PET-OMAD-S (machine-learned potential) gives GaBP₂ [P3m1] a bulk modulus of 107 GPa. PET-OMAD-S (machine-learned potential) predicts that Sr₂ZnHg₃Al₄ [Amm2] has a bulk modulus of 58 GPa. MACE-MPA-0 (machine-learned potential) gives LaMn₂Ga₂ [I4/mmm] (remark: not the ground state) a bulk modulus of 67 GPa. PET-OMat-S (machine-learned potential) predicts that Sn3Si4C3 [R3m] has a bulk modulus of 85 GPa. PET-MAD-S 1.6 (machine-learned potential) gives Cd₂HgZnTe₄ [P4̄m2] a bulk modulus of 40 GPa. PET-MAD-S 1.6+D3(BJ) (machine-learned potential) gives ZnGa2SeSTe2 [P1] a bulk modulus of 41 GPa. PET-OMAD-S (machine-learned potential) gives NaCl-type GaN a bulk modulus of 247 GPa. As measured, GaN (Fm-3m) has a bulk modulus of 208 GPa (NaCl type, high-pressure phase, equation-of-state fit, high-pressure X-ray diffraction). PBEsol gives V6CuAu [Pm-3] a bulk modulus of 203 GPa.